Compound; Case; Method; Remark; Highest optical phonon frequency at Γ [cm^-1]
chalcopyrite MgGeP2; -2% biaxial strain in the (100) plane; HISS+SOC; without LO-TO splitting; 418